* Bi2ICl (C2/m), temperature: 600, bands: hse06, doping: 20: r²SCAN's bands fitted to HSE06's (with spin-orbit coupling) band gap E_g used in the calculation (HSE06 including spin–orbit interaction, overlap counted as negative) 0.07 eV
* lithium hydride (Fm-3m, cubic), temperature: 600, bands: hse06, doping: 20: r²SCAN's bands fitted to HSE06's (with spin-orbit coupling) band gap E_g used in the calculation (HSE06 including spin–orbit interaction, overlap counted as negative) 3.97 eV
* Ti3Se2S4 (C2/m, monoclinic), temperature: 600, bands: hse06, doping: 21: r²SCAN's bands fitted to HSE06's (with spin-orbit coupling) band gap E_g used in the calculation (HSE06 including spin–orbit interaction, overlap counted as negative) 0.38 eV
* LiLuTe2 (P-3m1, trigonal), temperature: 600, bands: hse06, doping: 20: r²SCAN's bands fitted to HSE06's (with spin-orbit coupling) band gap E_g used in the calculation (HSE06 including spin–orbit interaction, overlap counted as negative) 1.29 eV
* CaHgO2 (R-3m), temperature: 300, bands: hse06, doping: 19: r²SCAN's bands fitted to HSE06's (with spin-orbit coupling) band gap E_g used in the calculation (HSE06 including spin–orbit interaction, overlap counted as negative) 3.79 eV
* BaAgTeCl (P4/nmm, tetragonal), temperature: 300, bands: hse06, doping: 19: r²SCAN's bands fitted to HSE06's (with spin-orbit coupling) band gap E_g used in the calculation (HSE06 including spin–orbit interaction, overlap counted as negative) 1.95 eV
* Chevrel-phase Li2Mo3S4, temperature: 600, bands: hse06, doping: 21: r²SCAN's bands fitted to HSE06's (with spin-orbit coupling) band gap E_g used in the calculation (HSE06 including spin–orbit interaction, overlap counted as negative) 2.25 eV
* YCuTe2 (P3m1), temperature: 600, bands: hse06, doping: 20: r²SCAN's bands fitted to HSE06's (with spin-orbit coupling) band gap E_g used in the calculation (HSE06 including spin–orbit interaction, overlap counted as negative) 0.87 eV
* BiSbI2 (C2/m, monoclinic), temperature: 600, bands: hse06, doping: 20: r²SCAN's bands fitted to HSE06's (with spin-orbit coupling) band gap E_g used in the calculation (HSE06 including spin–orbit interaction, overlap counted as negative) 0.69 eV
* Ag3NbS4 (P-43m, cubic), temperature: 300, bands: hse06, doping: 19: r²SCAN's bands fitted to HSE06's (with spin-orbit coupling) band gap E_g used in the calculation (HSE06 including spin–orbit interaction, overlap counted as negative) 2.53 eV
* Ca2RuH4 (I4/mmm, tetragonal), temperature: 600, bands: hse06, doping: 21: r²SCAN's bands fitted to HSE06's (with spin-orbit coupling) band gap E_g used in the calculation (HSE06 including spin–orbit interaction, overlap counted as negative) 0.23 eV
* K3Au3Sb2 (R-3m, rhombohedral), temperature: 600, bands: hse06, doping: 20: r²SCAN's bands fitted to HSE06's (with spin-orbit coupling) band gap E_g used in the calculation (HSE06 including spin–orbit interaction, overlap counted as negative) 1.10 eV
* CsCuH2 (C2/c), temperature: 600, bands: hse06, doping: 21: r²SCAN's bands fitted to HSE06's (with spin-orbit coupling) band gap E_g used in the calculation (HSE06 including spin–orbit interaction, overlap counted as negative) 2.32 eV
* Y2SiCl2 (R-3m, rhombohedral), temperature: 600, bands: hse06, doping: 20: r²SCAN's bands fitted to HSE06's (with spin-orbit coupling) band gap E_g used in the calculation (HSE06 including spin–orbit interaction, overlap counted as negative) 0.34 eV
* LuCuTe2 (P3m1, trigonal), temperature: 600, bands: hse06, doping: 20: r²SCAN's bands fitted to HSE06's (with spin-orbit coupling) band gap E_g used in the calculation (HSE06 including spin–orbit interaction, overlap counted as negative) 0.95 eV